Task: estimate the DFT (PBE) result for HfZrNiP in Pm.
Answer: mean distance from the Ni site to its 2 nearest neighbours 2.311 Å